{"formula": "L12 MnPt3", "sg": "Pm-3m", "case": "+1.6% biaxial strain in the (110) plane, other dimensions held", "xc": "r2SCAN", "DOS within ~0.2 eV of E_F [states/eV per atom]": 0.743, "⟨v_F⟩ [10⁵ m/s]": 4.619, "spin polarization near E_F [%]": 18.68, "highest spin moment of any atom [Bohr magnetons]": 4.181, "E_strain [meV/atom]": 12.05, "mean in-plane normal stress in the tension-positive convention [GPa]": 7.596, "experiment": "unstrained MnPt3 (Pm-3m): ordered moment = 3.6 μB (for Mn)"}